Computed values

Within PBE0-D3(BJ)/SMD//B3LYP-D4, the aqueous cleavage of the Si-H bond of Si(SiH3)3-H (a cluster model of silicon) by HO2⁻ (keeping its O-O bond) (explicit solvation by 3 further H2O, 1 mol dm⁻³ etchant, by an associative mechanism) (remark: this method missed its lab check; the change with temperature is unreliable) is found to have a common logarithm of the transition-state theory (TST) rate per bond per second in 1 molar etchant at 80 °C of 0.4.

Within DFT (PBEsol), the 4-formula-unit SrTiO3 perovskite supercell with 3 Ba substituted for Sr (lowest arrangement found, (001) film clamped to the lattice of SrRuO3, space group P4mm, pseudocubic axes a ≤ b) (remark: not checked against measurements; for one orientation of the dopants; the cell is polar, so this may be a frozen ferroelectric's response; omits the quantum motion that keeps real SrTiO3 non-polar; includes local shifts around the defects) is found to have a P_ionic from formal oxidation states of 23.7 μC cm⁻².

one Au atom on a free-standing 1H-WSe2 sheet with an isolated W vacancy was studied in RPBE on r2SCAN+rVV10 geometries (remark: not checked against measurements; leaving the opening costs more), where its E_b for penetration through the sheet, from the most stable site equals 0.04 eV.

Within r2SCAN-D4//ωB97X-D3(BJ), the gas-phase dissociative ionization e⁻ + aniline → Ph⁺ + NH2 + 2 e⁻ is found to have a 0 K thermochemical limit for the reaction of 12.41 eV.